## wurtzite ZnO(10-10) fluorinated to 11.9 F/nm², surface Zn atom (bonded to 2 F and O, and to F of the adsorbate; 1.1 Å below the adsorbate-free surface's top heavy atom) beside reacted WF6 (split into F5W (on O and Zn) and F (on Zn)), at a coverage of 0.75/nm²
r²SCAN+rVV10 results
remark: the surface is metastable, as it has a lower form; other products may be lower
min. Zn-F bond distance: 1.90 angstrom
longest Zn-F bond distance: 2.00 angstrom
d(Zn–O): 1.90 angstrom
d(Zn–F_ads): 2.16 angstrom